DFT results

At the r2SCAN+rVV10 with HSE06 band edges level, Fm-3m Pt(110) on C2/c BiO2(100) (remark: this method failed a lab check: a barrier's change between two metals on one substrate) shows a φBn of 0.921 eV and a φBp of 1.39 eV.